DFT results

Q: What does rev-vdW-DF2 give for CoAsO<sub>4</sub> [C2/m]?
A: The lowest q = 0 optical phonon frequency ν<sub>opt</sub> (minus sign if imaginary) is 221.0 cm^-1.